Simulation summary

| Crystal | Case | Method | Remark | Result |
|---|---|---|---|---|
| a free-standing (100) film of 6 cation layers cut from rutile (P42/mnm) TiO2 | 2×2 cell, with 8 H2O taken up on each face per 54 Å² cell | r2SCAN+rVV10 | not checked against measurements | mean bond length in cation layer 1 (counted from the surface, mean of both faces) 1.940 Å; mean bond length in cation layer 2 (counted from the surface, mean of both faces) 1.947 Å; mean bond length in cation layer 3 (counted from the surface, mean of both faces) 1.952 Å |
| substrate-free HfO2 film 8 cation layers thick, cut parallel to the (011) plane of the monoclinic P21/c crystal | 2 O removed per 37 Å² of each surface, with 2 F added in place of each | r2SCAN+rVV10 | not checked against measurements | mean bond length in cation layer 1 (counted from the surface, mean of both faces) 2.053 Å; mean bond length in cation layer 2 (counted from the surface, mean of both faces) 2.112 Å; mean bond length in cation layer 3 (counted from the surface, mean of both faces) 2.121 Å; mean bond length in cation layer 4 (counted from the surface, mean of both faces) 2.123 Å |
| substrate-free ZrO2 film 5 cation layers thick, cut parallel to the (111) plane of the monoclinic P21/c crystal | adsorbate: O as peroxide, atoms added per face per cell: 1, cell area: 49 Å² | r2SCAN+rVV10 | not checked against measurements | mean bond length in cation layer 1 (counted from the surface, mean of both faces) 2.133 Å; mean bond length in cation layer 2 (counted from the surface, mean of both faces) 2.138 Å; mean bond length in cation layer 3 (counted from the surface, mean of both faces) 2.139 Å |
| a free-standing (101) film of 8 cation layers cut from polar orthorhombic (Pca21) Hf0.5Zr0.5O2 | polar axis c, Hf and Zr in alternate planes, in-plane lattice relaxed, with areas as cut, bare, faces named by its polarization as cut | r2SCAN+rVV10 | not checked against measurements; the film left that phase as it relaxed, and what it became depends on the search | mean bond length in cation layer 1 (counted from the polarization's positive face) 2.071 Å; mean bond length in cation layer 2 (counted from the polarization's positive face) 2.131 Å; mean bond length in cation layer 3 (counted from the polarization's positive face) 2.137 Å; mean bond length in cation layer 4 (counted from the polarization's positive face) 2.133 Å; mean bond length in cation layer 5 (counted from the polarization's positive face) 2.133 Å; mean bond length in cation layer 6 (counted from the polarization's positive face) 2.137 Å |
| (10-10)-cut slab of B4 (wurtzite, P63mc) ZnO with 6 cationic layers and vacuum on both sides | double-sided adsorption, 1 H2O per side per (2×1) cell of 34 Å² | r2SCAN+rVV10 | not checked against measurements | mean bond length in cation layer 1 (counted from the surface, mean of both faces) 1.951 Å; mean bond length in cation layer 2 (counted from the surface, mean of both faces) 1.970 Å; mean bond length in cation layer 3 (counted from the surface, mean of both faces) 1.969 Å |
| a free-standing (110) film of 4 cation layers cut from rutile (P42/mnm) SnO2 | 2×1 cell, with 2 × (O replaced by NH) on each face per 43 Å² cell | r2SCAN+rVV10 | not checked against measurements | mean bond length in cation layer 1 (counted from the surface, mean of both faces) 2.073 Å; mean bond length in cation layer 2 (counted from the surface, mean of both faces) 2.062 Å |
| unsupported MgO(110) film (NaCl structure, Fm-3m, 10 cation layers) | double-sided adsorption, 7 H2O per side per (2×2) cell of 50 Å² | r2SCAN+rVV10 | not checked against measurements | mean bond length in cation layer 1 (counted from the surface, mean of both faces) 2.064 Å; mean bond length in cation layer 2 (counted from the surface, mean of both faces) 2.066 Å; mean bond length in cation layer 3 (counted from the surface, mean of both faces) 2.091 Å; mean bond length in cation layer 4 (counted from the surface, mean of both faces) 2.095 Å; mean bond length in cation layer 5 (counted from the surface, mean of both faces) 2.093 Å |
| (001) slab in vacuum with 4 cation layers cleaved from bulk θ-Al2O3 (space group C2/m) | Miller indices referred to a 11.8 × 2.9 × 5.6 Å cell, clean surface | r2SCAN+rVV10 | not checked against measurements; it may have no barrier to the lower form; only metastable | mean bond length in cation layer 1 (counted from the surface, mean of both faces) 1.866 Å; mean bond length in cation layer 2 (counted from the surface, mean of both faces) 1.844 Å |
| unsupported slab model of β-Ga2O3(100) built from 6 cation layers of the C2/m crystal | indexed with a = 12.2 Å, b = 3.0 Å, c = 5.8 Å, slab cell relaxed in plane, per-area values normalized to the as-cut area, no adsorbates | r2SCAN+rVV10 | not checked against measurements | mean bond length in cation layer 1 (counted from the surface, mean of both faces) 1.913 Å; mean bond length in cation layer 2 (counted from the surface, mean of both faces) 1.923 Å; mean bond length in cation layer 3 (counted from the surface, mean of both faces) 1.926 Å |
| a free-standing (0001) film of 6 cation layers cut from wurtzite (P63mc) AlN | 2×2 cell, with 2 × (Cl⁻ added on the positive face and H⁺ added on the negative face) per 33 Å² cell | r2SCAN+rVV10 | not checked against measurements | mean bond length in cation layer 1 (counted from the polarization's positive face) 1.925 Å; mean bond length in cation layer 2 (counted from the polarization's positive face) 1.866 Å; mean bond length in cation layer 3 (counted from the polarization's positive face) 1.868 Å; mean bond length in cation layer 4 (counted from the polarization's positive face) 1.870 Å; mean bond length in cation layer 5 (counted from the polarization's positive face) 1.868 Å; mean bond length in cation layer 6 (counted from the polarization's positive face) 1.858 Å |
| a free-standing (110) film of 16 cation layers cut from rock salt (Fm-3m) GaN | bare | r2SCAN+rVV10 | not checked against measurements | mean bond length in cation layer 1 (counted from the surface, mean of both faces) 1.844 Å; mean bond length in cation layer 2 (counted from the surface, mean of both faces) 1.907 Å; mean bond length in cation layer 3 (counted from the surface, mean of both faces) 1.925 Å; mean bond length in cation layer 4 (counted from the surface, mean of both faces) 1.999 Å; mean bond length in cation layer 5 (counted from the surface, mean of both faces) 2.068 Å; mean bond length in cation layer 6 (counted from the surface, mean of both faces) 2.108 Å |